Calculated properties

Formula; System; Functional; Remark; B 1s XPS peak shift in binding energy, referenced to B with 3 bonded Cl neighbours in BCl3 vapour [eV]
hydroxyl-covered wurtzite-type ZnO(0001) bearing 5.6 bridge-bonded OH groups per square nanometer; B atom (bonded to 3 Cl, and to O of the surface) of intact adsorbed BCl3, surface coverage 0.92 nm⁻²; HSE06 ΔSCF on r²SCAN+rVV10 geometries; "not checked against measurements; the slab has an unscreened polarization field; at best metastable, as a reacted form is lower; a bond of the surface opens"; -4.65